[MS0] Ir2Rh (I4/mmm), (110) surface, t_film = 9.5 Å: electronic DOS in a window of about ±0.2 eV centered on the Fermi energy = 1.130 states/eV per atom
[DFT-r2SCAN] Mo2CoNi2Si4 (P-3m1), (11-20) surface, t_film = 5.6 Å: avg. NN distance rNN = 2.298 Å, separation of the film's two opposite outermost atomic planes = 3.968 Å, minimum nearest-neighbour distance = 2.239 Å
[HSE06+D3(BJ)] WReSe4 (Pmmn), sheet, 1 layer: work function φ = 4.43 eV
[DFT-HSE06] AlSnS2 (R-3m), (11-20) surface, t_film = 6.9 Å: electronic DOS in a window of about ±0.2 eV centered on the Fermi energy = 0.171 states/eV per atom
[DFT-HSE06] KNaWO2F4 (P4/nmm), nitrogen substituting for oxygen (site 1 of 2), with 25% nitrogen: theoretical largest energy gap near the Fermi level = 2.390 eV, theoretical energy gap between occupied and unoccupied states = 2.390 eV, total magnetic moment per cell = 1 μB, maximum local spin moment = 0.542 μB
[DFT-HSE06] indium bismuthide (P-6m2), germanium substituting for indium, 1 of 18 replaced (remark: doubtful): energy of substitution = 0.56 eV
[vdW-DF3-opt1] SnGeC5Si (I-4) (remark: doubtful: it includes the strain energy of another functional's geometry): formation energy referenced to the I-4 phases of SnGe6Si and SnC6Si = 55.74 meV atom⁻¹
[SevenNet-l3i5+D3(BJ) (machine-learned potential)] SiGeS2Se2 (P21): compression modulus = 16 GPa